First-principles data

formula; space group; theory; ΔHf [eV atom⁻¹]
trigonal Ga₂Pd₂YBa; No. 164; r²SCAN+SOC; -0.80